{"compound": "ordered Ga0.25Al0.75P", "space_group": "P-43m, #215", "system": "ruthenium substitutional on aluminum, an ordered alloy", "method": "HSE", "remark": "less sure for a partly filled d or f shell", "charge-state transition level (+/0) referenced to the VBM [eV]": 1.05, "charge-state transition level (+/0) under the CBM [eV]": 1.26, "charge-state transition level (0/-) referenced to the VBM [eV]": 1.73, "charge-state transition level (0/-) under the CBM [eV]": 0.57}
{"compound": "gas-phase dissociative electron attachment e⁻ + La(NHMe)3 → La(NHMe)2 + NHMe⁻", "method": "PBE0-D3(BJ)//ωB97X-D3(BJ)", "remark": "not checked against measurements", "Eth (thermochemical, 0 K) [eV]": 3.23}
{"compound": "AlN (aluminum nitride)", "system": "defect pair of a vacancy on the nitrogen sublattice and a silicon substitutional on aluminum, charge -3, spin 1/2, about Cs symmetry, nucleus: N with 3 Al at 1.80 to 1.82 Å, 2.66 Å from the atom with the most spin, mean of 2 alike", "method": "DD-PBE0 on HSE06 geometries", "remark": "the sign means little, as η is near 1", "CQ(¹⁴N) [MHz]": 0.24}
{"compound": "Mo(CH2CHCH2)Cp(CO)2 adsorbed on Mo(110) precovered with 9.1 NH per nm²", "system": "1.75 nm² cell", "method": "rev-vdW-DF2", "remark": "the layer has a lower arrangement that the search missed", "d_min(Mo_ads-Mo_surf) [Å]": 2.73, "closest C(ads)–Mo(surf) contact [Å]": 2.07, "closest H(ads)–Mo(surf) contact [Å]": 2.16, "closest O(ads)–Mo(surf) contact [Å]": 2.07, "maximum Mo–C bond distance in the adsorbate [Å]": 2.45, "d_max(C-C) within the adsorbate [Å]": 1.54}